Calculated properties

Q: What does DFT-PBEsol give for wurtzite-type GaN with scandium substituted on 16.7% of the cation sites (film orientation (0001), biaxial strain +1%, one Ga40Sc8N48 SQS, switching path: uniform, via layered hexagonal) (remark: not checked against measurements)?
A: The switching barrier is 373.2 meV per formula unit and the energy of the reversed state relative to the start, with the dopants left in place is 0.1 meV per formula unit.

Q: What does HSE06 on r²SCAN+rVV10 geometries give for polar orthorhombic (Pca21) ZrO2 with Fe on 6.25% of the cation sites and compensating vacancies on 1.56% of the O sites (stress-free, one quasi-random Zr30Fe2O63 cell, uniform polarization reversal with the polar and spacer layers swapping roles) (remark: not checked against measurements)?
A: The switching barrier is 34.4 meV per formula unit.

Task: estimate the DFT-PBEsol result for wurtzite-type GaN with boron substituted on 16.7% of the cation sites (film orientation (0001), biaxial strain +3%, one Ga40B8N48 SQS, switching path: uniform, via layered hexagonal) (remark: not checked against measurements).
Answer: switching barrier 360.6 meV per formula unit and energy of the reversed state relative to the start, with the dopants left in place 5.0 meV per formula unit

Task: estimate the DFT (LDA) result for Zr-doped o-HfO2 (Pca2₁) at 50% of the cation sites, with the dopants layered in successive adjacent cation planes perpendicular to b (stress-free conditions, Hf16Zr16O64 computational cell, 32 formula units reversing polarization by the lowest-barrier unconstrained path located) (remark: not checked against measurements).
Answer: switching barrier 58.0 meV per formula unit

Task: estimate the DFT (LDA) result for polar orthorhombic ZrO2 (space group 29) with a cation-site Ge fraction of 3.12% (fully relaxed at zero stress, one Zr31GeO64 special quasirandom structure, uniform switching path that exchanges the polar and spacer layers) (remark: not checked against measurements).
Answer: switching barrier 26.1 meV per formula unit, energy of the reversed state relative to the start, with the dopants left in place -0.1 meV per formula unit and spontaneous polarization (half the charge switched along c) 52.4 μC/cm²

Q: What does DFT-PBEsol give for Al-substituted polar orthorhombic Hf0.5Zr0.5O2 with Al on 6.25% of cation sites and 1.56% of the O sites vacant to compensate it ((111) thin film, in-plane biaxial strain -1%, one Hf15Zr15Al2O63 quasirandom supercell, homogeneous ferroelectric switching with the path passing through the tetragonal polymorph) (remark: not checked against measurements; the tetragonal structure is distorted)?
A: The switching barrier is 38.0 meV per formula unit, the energy of the reversed state relative to the start, with the dopants left in place is 31.8 meV per formula unit and the spontaneous polarization (half the charge switched along c) is 44.5 μC/cm².

Q: What does DFT-PBEsol give for wurtzite-type GaN with ytterbium substituted on 16.7% of the cation sites (σ = 0, Ga40Yb8N48 SQS (one configuration), lowest path found for P reversal of 48 f.u., no constraint on the path) (remark: not checked against measurements)?
A: The switching barrier is 91.4 meV per formula unit.

Task: estimate the DFT-PBEsol result for wurtzite AlN with Zn on 33.3% of the cation sites and Ta on 16.7% of the cation sites (stress-free, one quasi-random Al24Zn16Ta8N48 cell, uniform polarization reversal through the layered hexagonal structure) (remark: not checked against measurements).
Answer: switching barrier 103.6 meV per formula unit, energy of the reversed state relative to the start, with the dopants left in place -13.3 meV per formula unit and spontaneous polarization (half the charge switched along c) 117.2 μC/cm²